Ba3PbCl8 (space group Pm) by r²SCAN -> calculated bandgap energy 4.39 eV
AgCd2InS4 (space group Pmn21), (110) surface by r2SCAN+rVV10 -> surface energy 0.46 J m⁻²
TiNb2C2 (space group C2/c) by r²SCAN -> atomic volume 12.9 Å^3/atom
NaSrPS$_4$ (space group P2$_1$/m) by the RPA on formation and cohesion (on r2SCAN's orbitals) -> atomisation energy per atom within the random phase approximation (RPA) 3.69 eV per atom, compound formation energy from RPA total energies -1.29 eV per atom
LiCaBi (space group F$\bar{4}$3m) by r²SCAN -> formation enthalpy -0.86 eV per atom
Cs$_2$SiCl$_6$ (space group Fm$\bar{3}$m) by r2SCAN+rVV10 -> mass per unit volume 3.28 g cm⁻³, E$_{compound}$ − E$_{competing}$ phases -15 meV atom⁻¹, atomization energy per atom 3.47 eV per atom
ordered TiGe$_{0.125}$Si$_{0.875}$ (space group P$\bar{1}$) by r²SCAN -> mass per unit volume 4.55 g cm⁻³, E$_{compound}$ − E$_{competing}$ phases 8 meV atom⁻¹, atomization energy per atom 5.40 eV per atom, total density of states (TDOS) at E$_F$ 0.24 per eV per atom
MgMnTe$_2$ (space group P$\bar{4}$m2) by r2SCAN+rVV10 -> bulk modulus K 40 GPa
fcc iridium, (111) surface by r²SCAN -> surface energy 2.53 J m⁻²
Mg4Te3Se (space group P-4m2) by diffusion Monte Carlo on cohesion (with LDA's fixed nodes) -> DMC cohesive energy 3.211 eV per atom
Ni3(AsO4)2 (space group Cmce) by r2SCAN+U -> formation enthalpy -1.42 eV per atom [measured: Ni3(AsO4)2 (phase not stated): formation enthalpy -1849.3 kJ/mol (298.15 K)]
Ti$_5$Co (space group Cmcm), (201) surface, without spin polarization by r²SCAN -> surface energy 2.02 J m⁻²